DFT results

According to MACE-MPA-0 (machine-learned potential), the (110) surface of AgCu3 [P4/mmm] (5.7 Å film) has a γ_surf of 1.1 J/m2.

According to r2SCAN, the neutral nitrogen vacancy (site 1 of 3) in In4N3P [Pm] (32-atom simulation cell, with respect to the elemental phases) has a defect formation enthalpy ΔH_f of 1.1 eV.

At the HSE06@PBE level, Al6As5P [Cm] shows a calculated band-gap energy of 2.1 eV.

At the PBEsol+DMFT level, the (10-11) surface of NbAu4 [R-3m] (10.0 Å film) shows a largest persistent d-electron local moment in the paramagnet of 0.097 μB, a largest instantaneous d-shell moment m_inst of 1.769 μB and a mass enhancement factor of 1.065.

At the r2SCAN level, a (1 1 0) slab of AgCa3In2 [P4/mmm] (5.2 Å thick film) (remark: doubtful) shows a density of states within about 0.2 eV of the Fermi energy of 0.501 states/eV per atom.

According to r²SCAN+D3(BJ)-ATM, a neutral S interstitial in MgY2S4 [Cmc21] (42-atom cell, from the pure elements) has a defect formation enthalpy ΔH_f of 1.4 eV.

According to BEEF-vdW, TaW5Mo4 [P4/mmm] has a calculated band-gap energy of 0.0 eV.

At the rev-vdW-DF2 level, an aluminum atom occupying a tin lattice site in cotunnite-type tin dichloride [Pnma] (site fraction 1/8) shows a net spin magnetization integrated over the cell of 1 μB and a maximum atom-resolved spin moment of 0.201 μB.

According to HSE06, RbCl2F [Cm] has an average volume per atom of 33 Å3/atom.

At the HSE06 level, the (100) surface of Al5P2As3 [C2] (13.3 Å film) shows an average nearest-neighbor distance ⟨d_NN⟩ of 2.348 Å, a geometric slab thickness excluding atomic radii of 12.77 Å and a minimum interatomic distance of 2.199 Å.

According to HSE06, a (0 0 1) slab of CdPb4S5 [I4/m] (8.8 Å thick film) has a calculated minimum direct energy gap of 1.929 eV.

According to r2SCAN, In3GaP3Sb [Amm2] has a calculated widest gap in the density of states around E_F of 0.541 eV and a calculated HOMO-LUMO energy gap ΔE_HL of 0.541 eV.

According to MACE-MPA-0 (machine-learned potential), a neutral antimony-on-phosphorus antisite in AsP2Sb3Sc6 [C2/m] (36-atom simulation cell, with respect to the elemental phases) has a defect formation enthalpy ΔH_f of 1.4 eV.

According to PBEsol, Ga5MoSc2 [I4mm] has a C33 of 191.0 GPa, a C44 of 55.45 GPa, a Poisson's ratio (Voigt–Reuss–Hill average) of 0.326, a polycrystalline P-wave velocity of 5.015 km s⁻¹, a shear sound speed (polycrystalline) of 2.546 km s⁻¹ and a Debye temperature (elastic) of 335.4 K.

At the PBEsol level, HfPdAgAl [F-43m] shows a density of states within about 0.2 eV of the Fermi energy of 0.398 states/eV per atom, an average band velocity magnitude at E_F of 5.208 10⁵ m/s, a Voigt–Reuss–Hill shear modulus of 27.33 GPa, a Young's modulus (Voigt–Reuss–Hill average) of 77.38 GPa, a C11 of 165.5 GPa and a C12 of 147.2 GPa.

According to r2SCAN, a (10-10) slab of MnSn [P6/mmm] (16.9 Å thick film) has a γ_surf of 0.9 J/m2.